Task: estimate the r2SCAN+rVV10 result for half-Heusler ZrPtSn.
Answer: formation energy per atom -1.15 eV/atom

Q: What does HSE06 give for Mg14GeTe16 in I-42m?
A: The calculated VBM–CBM gap is 1.15 eV.

Q: What does r2SCAN give for the (0001) surface of Hf2Zr5B4N4 in R3m?
A: The work function φ is 4.57 eV.

Task: estimate the r2SCAN result for Pa2Ta4Al7 in R-3m.
Answer: maximum atomic magnetic moment μ_max 0.84 μB, saturation magnetisation μ_0M_s 0.12 T, spin polarization ratio at the Fermi energy (absolute value) 14 % and lowest energy among non-FM spin configurations, referenced to FM 7 meV per magnetic atom

Task: estimate the HSE06 (on a learned potential's structures, which DFT didn't relax again where its forces were small, with any size correction from that potential's own relaxations, and in HSE06's lattice) result for LiFeO2 in C2/m (ion: Li, by: vacancy, directions: 1).
Answer: activation energy for lithium migration by the vacancy mechanism along the most favourable path, calculated with HSE06 0.17 eV

Task: estimate the r2SCAN result for Na3SbO3 in I-43m.
Answer: hole self-trapping energy 0.41 eV and hole polaron level above the VBM 1.08 eV

Q: What does r2SCAN give for mercury scandium hafnium sulfide (HgSc2HfS6) in Imma?
A: The compression modulus is 60 GPa.

Task: estimate the r2SCAN+U result for lithium iron aluminum oxide (Li2FeAlO4) in P2/m.
Answer: density 3.88 g/cm³ and energy relative to the most stable decomposition products 33 meV per atom

Q: What does r2SCAN give for Tb2Pd2Sn intermetallic in P4/mbm?
A: The modulus of rigidity is 33 GPa and the Young's modulus is 89 GPa.

Q: What does r2SCAN+rVV10 give for the (0001) surface of Zn4In3Ge4Te12 in P3m1?
A: The specific surface energy is 0.25 J/m².

Q: What does r2SCAN give for Ta4Pt5Ge5 in I-4?
A: The compression modulus is 168 GPa.

Task: estimate the r2SCAN result for the (10-11) face of titanium gallium nitride (Ti3Ga2N2) in P6_3/mmc.
Answer: specific surface energy 1.60 J/m²